Calculated properties

1. amorphous InGaZnO4 (cooled at 3 K/ps), O atom (bonded to 2 In and 2 Zn; 3.13 Å from the defect) at an O vacancy holding one H (charge +1; as H on metal; the missing O was bonded to 2 In, 1 Ga and 1 Zn; nearest metals Ga at 1.6 Å, Zn at 2.0 Å, In at 2.2 Å, In at 2.6 Å and Zn at 3.3 Å): r2SCAN meta-GGA (remark: such values missed their lab check; a learned potential made the glass) ¹⁷O C_Q -1.49 MHz, quadrupolar asymmetry 0.33